Simulation summary

DFT-PBEsol run on Fe3 Ni1 Pt2 (P3m1) finished: average DOS within approximately ±0.2 eV of the Fermi level = 0.974 states/eV per atom, spin polarization around the Fermi energy = -61.03 %, maximum spin magnetic moment on a single atom = 2.843 μ_B
DFT-PBEsol run on Ca5 Sc3 (Cmmm) finished: average DOS within approximately ±0.2 eV of the Fermi level = 1.964 states/eV per atom, arithmetic mean of the Voigt and Reuss shear moduli = 7.28 GPa, Young's modulus E in the Hill approximation = 19.96 GPa, Poisson's ratio (Voigt–Reuss–Hill average) = 0.371, isotropic aggregate V_P = 4.055 km s⁻¹, transverse sound velocity v_t of the polycrystalline aggregate = 1.835 km s⁻¹
LAK run on Bi1 S4 Ta1 (C2/m) finished: average DOS within approximately ±0.2 eV of the Fermi level = 0.072 states/eV per atom
DFT-r2SCAN run on Zr2TiWN4 (C2/m), -1% biaxial strain in the (100) plane finished: average DOS within approximately ±0.2 eV of the Fermi level = 0.287 states/eV per atom, energy difference ΔE with respect to the unstrained lattice = 3.461 meV/atom, average in-plane normal stress (+ tensile, − compressive) = -4.814 GPa